Simulation summary

monoclinic BePH (C2/m) / r2SCAN+rVV10 / volume per atom: 12.7 Å3/atom
Sr2CaPt4Sb3 (P-4m2) / r²SCAN / volume per atom: 23.8 Å3/atom
rhombohedral Rb$_4$LiNp$_3$S$_8$ (R$\bar{3}$m) / r2SCAN+rVV10 / volume per atom: 27.3 Å3/atom
LiPbPaS4 (Imma) / r2SCAN+rVV10 / volume per atom: 26.6 Å3/atom
SbO2F (C2/c) / r²SCAN / volume per atom: 12.6 Å3/atom
hexagonal Pd$_2$SbTe$_2$ (P6$_3$/mmc) / r2SCAN+rVV10 / volume per atom: 22.9 Å3/atom
rhombohedral Y$_3$Ag$_2$Al$_7$ (R$\bar{3}$m) / r²SCAN / volume per atom: 19.4 Å3/atom
PrIr2Ge2 (P4/nmm) / r²SCAN / volume per atom: 18.4 Å3/atom
monoclinic RbPbCuBr$_4$ (P2$_1$/m) / r2SCAN+rVV10 / volume per atom: 30.3 Å3/atom
MgRh2 (P63/mmc) / r²SCAN / volume per atom: 15.7 Å3/atom
orthorhombic PdPt$_3$Zn$_7$ (Cmcm) / r²SCAN / volume per atom: 14.8 Å3/atom
monoclinic MgHf$_2$Zr$_2$ (C2/c) / r²SCAN / volume per atom: 22.5 Å3/atom
tetragonal ZrPd$_6$Bi (P4/mmm) / r²SCAN / volume per atom: 16.6 Å3/atom
tetragonal Sc$_3$P$_2$Se (I4/mmm) / r²SCAN / volume per atom: 19.2 Å3/atom
monoclinic Na$_2$Ba$_5$Br$_{12}$ (C2/m) / r2SCAN+rVV10 / volume per atom: 37.2 Å3/atom
triclinic C$_{15}$H$_{12}$N$_4$O (P$\bar{1}$) / r2SCAN+rVV10 / volume per atom: 9.0 Å3/atom